When F migration by the interstitial mechanism in HfB2 (P6/mmm) (in the fastest direction, within the (001) plane) is calculated with PBEsol + harmonic transition-state theory on rescaled r²SCAN geometries and vibrations (remark: not checked against measurements; most of the impurity would be trapped at vacancies, so a measured diffusivity would be lower), the log10 diffusivity (m²/s, T = 100 °C) is -24.6, the log10 diffusivity (m²/s, T = 400 °C) is -16.3, the log10 diffusivity (m²/s, T = 800 °C) is -12.4, the Arrhenius activation energy E$_{a}$ of diffusion at 400 °C is 1.38 eV and the log10 D$_{0}$ (D$_{0}$ in m²/s, T = 400 °C) is -6.0.

When a Ga atom (with a share of the trapped electrons; neighbours O at 1.89, 1.93 and 1.95 Å; nearest metal In at 2.71 Å; 1.59 Å from the defect) at an O vacancy (charge 0; the missing O was bonded to 1 In and 2 Ga; nearest metals Ga at 1.6 Å, In at 1.7 Å, Ga at 1.9 Å, Ga at 3.0 Å and Ga at 3.4 Å) in In-Ga-O in the amorphous phase (In:Ga at. ratio 1:2) is calculated with HSE06 ΔSCF on r²SCAN geometries (remark: not checked against measurements; a learned potential made the glass), the XPS chemical shift ΔE$_{b}$ of the Ga 2p level relative to its mean in the defect-free film is -0.42 eV.

We ran DD-PBE0 on HSE06 geometries on Ge on Al's site next to Zr on Al's site in α-Al2O3 (R-3c) (charge +1, spin 1/2, about C3 symmetry, nucleus: Al with 6 O at 1.82 to 2.03 Å, 3.76 Å from the atom with the most spin, mean of 3 alike) (remark: this charge is never the stable one; the isotropic part lacks core polarization) and found that its a$_{iso}$(²⁷Al) is 7.50 MHz and its ²⁷Al anisotropic hyperfine constant b (A∥ = a + 2b) is 0.92 MHz.

When the reaction Al(CH3CH(CH2)CH3)I* → Al(CH3CH(CH2)CH3)* + I* on Al/Cu-terminated η2-CuAl(001) (axes b < c < a) is calculated with rev-vdW-DF2, the Al-I bond length in the transition state (breaking bond) is 3.26 angstrom, the absolute value of the transition-state imaginary frequency, frozen slab is 14 cm^-1 and the zero-point energy contribution to the forward activation barrier is 0.00 eV.

We ran optB88-vdW on rev-vdW-DF2 geometries on an ordered monolayer of the phosphonic acid C10H6F17O3P (R-PO(OH)2 → RPO3H* + ½ H2, R = 1H,1H,2H,2H-perfluorodecyl) on clean Ru(0001) (remark: not checked against measurements; a small difference, which magnifies errors) and found that its reaction energy ΔE$_{r}$ per molecule inserted into the monolayer (from 2.27 to 2.65 molecules/nm², negative if downhill) is -4.1 eV and its reaction energy ΔE$_{r}$ per molecule inserted into the monolayer (from 2.65 to 3.17 molecules/nm², negative if downhill) is -4.2 eV.

We ran ωB97X-D3(BJ) on the gas-phase reaction MoOF4 + Si(OOH)(OSiH3)3 → Mo(OOSi(OSiH3)3)(OH)F4 (second reactant: a molecular model of a hydroperoxide; surface modeled: silica) (remark: the new group bends back onto the metal, which a surface may not allow) and found that its internuclear distance R(H-O) of the ruptured bond in the reaction product is 3.27 angstrom.

We ran r²SCAN+rVV10 on the reconstructed clean β-Si$_{3}$N$_{4}$(0001) surface after replacement of 2.7 N atoms per nm² with 3 Br each (1.50 nm² surface cell) (remark: a rebuilt layer, which a real surface needn't reach; from a provisional projection) and found that its average Br–Si ICOHP of added Br bonded to 1 Si is -6.96 eV and its ICOBI bond index of the Br–Si bonds, averaged over added Br with Si coordination number 1 is 0.92.

When the Ti-C pair ($\mathrm{Ti_{Al}}$–$\mathrm{C_{N}}$) in AlN (charge 0, atom: Ti with 1 C at 1.90 Å and 3 N at 1.96 Å, part of the defect) is calculated with r²SCAN ΔSCF (remark: such values missed their lab check, which had only other elements), the Ti 2p core-level binding energy shift relative to substitutional Ti on the Al site in charge state +1 is -1.53 eV, the initial-state term of ΔE$_{B}$(Ti 2p) (reference: Ti on the Al site, defect charge +1) is -1.47 eV and the Ti 2p XPS shift due to final-state effects (referenced to titanium substituting for aluminum in the +1 charge state) is -0.06 eV.

When dissolved In in TaSi2 (P6222) (rich limits set by the pure elements or spontaneous vacancies, ignoring other compounds) is calculated with RPBE on r²SCAN geometries (remark: not checked against measurements), the equilibrium activation energy for diffusion by the interstitial mechanism, relative to its most stable site (Ta-rich limit) is 6.35 eV and the equilibrium activation energy for diffusion by the interstitial mechanism, relative to its most stable site (Si-rich limit) is 5.69 eV.

We ran ωB97M-V//ωB97X-D3(BJ) on gaseous RuH(SiH3O)F4 (remark: spin-contaminated; a species has a lower, rearranged form) and found that its lowest-energy spin multiplicity is 3.

We ran hybrid DFT (HSE06) on Fe on Ga's site next to Zn on Ga's site in wurtzite GaN (P63mc) (in its lowest form at each charge) (remark: not checked against measurements) and found that its hydrostatic strain-induced shift in formation energy for charge state q = 0 at ΔV/V = -1.5% is 34 meV, its hydrostatic strain-induced shift in formation energy for charge state q = 0 at ΔV/V = +1.5% is -36 meV, its formation energy at -2% (001) biaxial strain relative to the unstrained crystal, q = 0 is -14 meV, its formation energy at +2% (001) biaxial strain relative to the unstrained crystal, q = 0 is -47 meV, its change in defect formation energy at -1% strain under uniaxial stress along [100] for charge state 0, most favorable orientation is -39 meV and its change in defect formation energy at +1% strain under uniaxial stress along [100] for charge state 0, most favorable orientation is -27 meV.

We ran DFT (r2SCAN) on a Zn atom (bonded to 4 O; 2.60 Å from the defect) at interstitial H (charge -1; as a hydroxyl; nearest metals Zn at 2.5 Å, Zn at 2.6 Å, Zn at 2.6 Å, In at 2.7 Å and In at 2.8 Å) in In-Zn-O in the amorphous phase (In:Zn at. ratio 2:1) (remark: such values missed their lab check; a learned potential made the glass; it may ionize in a larger cell; metals trap two of the electrons, and in HSE06 such forms are almost never as stable as charge +1) and found that its ⁶⁷Zn quadrupolar coupling constant C_Q is 19.4 MHz and its η (EFG) is 0.52.

When brittle cleavage parallel to the (111) crystallographic plane of InAs (F-43m) (complementary In- and As-terminated surfaces, initial interplanar distance 2.65 Å at the cleavage plane) is calculated with DFT (r2SCAN) (remark: not checked against measurements; may depend on the slab's thickness), the rigid decohesion energy (sum over both surfaces, no relaxation) is 2.18 J/m2 and the rigid decohesion energy per bond crossing the cleavage plane is 2.20 eV.

When Cr migration by the vacancy mechanism in Ta2N (P-31m) (on Ta's site, paired with a vacancy of Ta, rich limits set by the pure elements or spontaneous vacancies, ignoring other compounds) is calculated with RPBE on r²SCAN geometries (remark: the same calculation in r2SCAN missed its lab check; diffusion in real samples may be far faster), the Ta-rich activation energy for diffusion via equilibrium vacancies is 4.79 eV and the N-rich activation energy for diffusion via equilibrium vacancies is 3.61 eV.

We ran binary-encounter-Bethe (BEB) theory on G0W0 levels//ωB97X-D3(BJ) on gaseous Zn(NiPr2) (name: (diisopropylamido)zinc) (remark: not checked against measurements) and found that its 8 eV total electron ionisation (EI) cross-section is 0.151 Å², its 10 eV total electron ionisation (EI) cross-section is 0.846 Å², its 12 eV total electron ionisation (EI) cross-section is 1.61 Å², its 15 eV total electron ionisation (EI) cross-section is 3.99 Å², its 20 eV total electron ionisation (EI) cross-section is 8.94 Å² and its 30 eV total electron ionisation (EI) cross-section is 16.1 Å².

When the ligand-dissociation step Ir(cyclo[C(CH$_{2}$)CHCHCHCH])* ⟶ Ir* + cyclo[C(CH$_{2}$)CHCHCHCH]* at the Ir(100) surface is calculated with optB88-vdW//rev-vdW-DF2 (remark: the same calculation in rev-vdW-DF2 missed its lab check; an adsorbate's ring lies on the surface, and has nearly left its metal), the E$_{a}$ from the adsorbed reactant is 1.45 eV.

We ran DFT (r2SCAN) on ZrO$_{2}$ (polar orthorhombic Pca2₁) doped with Lu on 6.25% of the cation sublattice and charge-balanced by vacancies on 1.56% of O sites (0% biaxially strained (111) film, disorder represented by a single Zr$_{30}$Lu$_{2}$O$_{63}$ SQS, concerted polarization flip along the tetragonal pathway) (remark: the same calculation in r2SCAN+rVV10 missed its lab check; real films switch at far lower fields) and found that its E$_{c}$,int from the path's maximum slope, forward direction is 8.0 MV/cm and its intrinsic E$_{c}$ from the steepest slope of the path (backward) is 7.1 MV/cm.

When Cr_W point defect in 1L Janus WSSe (2H), free-standing is calculated with r²SCAN+rVV10+SOC (remark: its spin or shape changed in this method; such values missed their lab check), the trap level E$_{t}$ − E$_{v}$ (0/-1) is 1.33 eV, the trap depth E$_{c}$ − E$_{t}$ (0/-1) is 0.25 eV and the CTL (0/-1) w.r.t. vacuum is -4.09 eV.

We ran DFT (r2SCAN) on H interstitial in an amorphous In-Sn mixed oxide (In:Sn = 5:1 by moles of metal) (remark: a learned potential made the glass; the activation energy is too high, to judge by measurements on In-Ga-Zn oxides) and found that its σ$_{Em}$,LR over samples, from the deepest site, q = +1 is 0.10 eV.

When atomic N adsorbed on fluorinated wurtzite ZnO(0001), with 5.6 bridging F per nm² (coverage 0.92 per nm²) is calculated with RPBE-D3//r²SCAN+rVV10 (remark: not checked against measurements; the slab has an unscreened polarization field; a bond of the surface opens), the binding energy to the surface (negative if bound) is -1.70 eV and the energy of adsorption from half an isolated N$_{2}$ molecule is 3.35 eV.

When a self-supporting film (orientation (100), thickness 1.22 nm) of PtAl (P2$_{1}$3) (10-atomic-layer slab, both surfaces Al/Pt-terminated and cut 0.92 Å above the next Al/Pt layer, ordered Cl adlayer on the top surface at 4.2 atoms/nm²) is calculated with DFT (r2SCAN) (remark: this method missed its lab check on elements' work functions), the (Φ$_{top}$ + Φ$_{bottom}$)/2 is 5.17 eV.

We ran transition-state theory on r²SCAN+rVV10 with PBEsol's prefactor on an adsorbed Pt monomer on compressively strained Ti(0001) (3%, biaxial) (remark: not checked against measurements; probably depends on the cell's size; the clean slab's structure differs between functionals) and found that its site-to-site jump frequency per path along the easiest direction at 25 °C is 2.6e+08 s⁻¹, its site-to-site jump frequency per path along the easiest direction at 100 °C is 1.6e+09 s⁻¹, its site-to-site jump frequency per path along the easiest direction at 250 °C is 1.2e+10 s⁻¹ and its site-to-site jump frequency per path along the easiest direction at 400 °C is 3.8e+10 s⁻¹.

When gaseous Mo((CH3)3CNH)((CH3)3CN)(N(CH3)2)2(CH3O) is calculated with ωB97X-D3(BJ), the net dipole moment is 2.96 D.

We ran HSE06 on r²SCAN geometries on a Ga atom (bonded to 4 O; 2.78 Å from the defect) at an O vacancy holding two H (charge +2; as one H on metal and a hydroxyl; the missing O was bonded to 2 Ga and 1 Zn; nearest metals Ga at 1.6 Å, Zn at 2.7 Å, Ga at 2.8 Å, Ga at 2.8 Å and Ga at 3.1 Å) in a-In–Ga–Zn–O with cation ratio In:Ga:Zn = 1:2:1 (remark: such values missed their lab check; a learned potential made the glass) and found that its nuclear quadrupole coupling constant C_Q of ⁷¹Ga is -10.5 MHz.

We ran r²SCAN with HSE06 band edges on a Mo interstitial in rhombohedral BaTiO$_{3}$ (R3m) (remark: a lower state may be missing; an unsure finite-size correction; the guest may have taken a host atom's site; such peaks were too low in GaN) and found that its photoluminescence peak energy for radiative recombination of a valence-band hole with the defect in charge state +5 is 1.44 eV.

When an Ar interstitial in B-Nb$_{2}$O$_{5}$ is calculated with DFT (r2SCAN) (remark: the guest may have taken a host atom's site), the net atomic charge of Ar from Bader analysis, defect charge state +3 is 0.02 e and the net atomic charge of Ar from Bader analysis, defect charge state +2 is 0.02 e.

We ran optB88-vdW//rev-vdW-DF2 on CH$_{3}$OH adsorbate on Al/Cu-terminated θ-phase CuAl$_{2}$(101) (remark: the same calculation in rev-vdW-DF2 missed its lab check) and found that its ΔE$_{ads}$ (negative for stable adsorption) is -0.74 eV and its ΔE$_{form}$ with CH$_{4}$, H$_{2}$O and H$_{2}$ gases as the energy reference is 0.41 eV.

When the reaction Co* + F* + HCl(g) → CoCl* + HF(g) at a top Co atom (originally bonded to 5 F) on (110) CoF$_{2}$ surface (1.25 nm² surface cell) is calculated with rev-vdW-DF2//r²SCAN+rVV10 (remark: not checked against measurements; its electronic state is in doubt), the reaction energy for uptake of the ligand is -0.48 eV.

We ran r²SCAN+rVV10 on the reaction SiH2I2(g) → SiH2I* + I* (dissociative adsorption) at neighbouring atoms of two dimers in one row (bare Si and bare Si) on otherwise H-covered Si(001)-2×1 (2.36 nm² cell) (remark: this method missed its lab check on barriers; a barrierless path may exist) and found that its activation energy with respect to the adsorbed reactant is 0.02 eV, its ΔE$_{TS}$ with reactants at infinite separation as reference is -0.48 eV, its reverse barrier is 2.34 eV and its overall activation energy, largest rise from any state to a later one is 0.02 eV.

When an S vacancy with added NH near the interface of amorphous HfO2 on monolayer MoS2 (1.5 Å into the monolayer MoS2 from interface 1) is calculated with r²SCAN+rVV10 (remark: one site in one model; the passivant doesn't stay bonded at the defect; includes a wider rearrangement of the stack; not checked against measurements), the binding energy with respect to a gas-phase NH radical, positive when bound, with charge q = 0 before and after is 6.66 eV, the binding energy (positive if bound) relative to a free NH radical (Fermi level at the VBM of monolayer MoS2) is 7.19 eV and the binding energy (positive if bound) relative to a free NH radical (Fermi level at mid-gap of monolayer MoS2) is 6.66 eV.

We ran TASK on near-interfacial V_O (Cl added) in HfO$_{2}$/Si(001) (0.3 Å into amorphous HfO$_{2}$ from interface 1, the upper Si(001) face against HfO$_{2}$) (remark: one site in one model; one charge is only metastable; the defect moves or rebonds away from this site; includes a wider rearrangement of the stack; the same calculation in HSE06 missed its lab check) and found that its trap energy E$_{T}$ − E$_{V}$ for the +1/-1 transition, referenced to the Si valence band is 1.18 eV.

When the elementary step SiH$_{2}$Cl$_{2}$* → SiHCl$_{2}$* + H* on the Si termination of NiSi$_{2}$(111) at 8.7 nm⁻² Cl precoverage (surface cell area 1.15 nm²) is calculated with optB88-vdW//rev-vdW-DF2 (remark: the same calculation in rev-vdW-DF2 missed its lab check on clean surfaces' barriers; the surface itself rearranges), the E$_{a}$ from the adsorbed reactant is 2.01 eV and the E$_{a}$,app (from the gas-phase reactant) is 1.65 eV.